crystal; symmetry; case; method; remark; result; experiment
MgZrCo; Cmcm; neutral Zr vacancy (V_Zr), supercell of 36 atoms; HSE12s; -; "density of states within about 0.4 eV of the Fermi level 0.475 states/eV per atom; spin polarisation near the Fermi level -1.36 %; largest spin moment on one atom 1.904 μB"; -
(001)-oriented Al surface; P4₁32; 5.2 Å thick film; DFT (LDA); doubtful: it includes the strain energy of another functional's geometry; surface energy 1.03 J/m2; Al (Fm-3m): mean surface energy 1.14 J/m² (in ultra high vacuum or helium)